First-principles data

PBEsol on HSE06 geometries predicts that a defect pair of a substitutional Ca impurity at the Al site and a substitutional Hf impurity at the Al site in AlN (aluminum nitride) (charge -1, spin 1/2, about C1 symmetry, nucleus: Al with 4 N at 1.84 to 1.93 Å, 3.07 Å from the atom with the most spin) has a quadrupole coupling constant CQ(²⁷Al) of -3.66 MHz and a site spin magnetisation (Voronoi-cell integration) of 0.101 electrons.

r²SCAN on HSE06 geometries predicts that a defect pair of a substitutional Ga impurity at the Al site and a substitutional La impurity at the Al site in α-aluminium oxide (No. 167) (charge +1, spin 1/2, about C1 symmetry, nucleus: Al with 6 O at 1.85 to 1.98 Å, 1.87 Å from the atom with the most spin) has a quadrupole coupling constant CQ(²⁷Al) of -2.32 MHz and a site spin magnetisation (Voronoi-cell integration) of -0.005 electrons.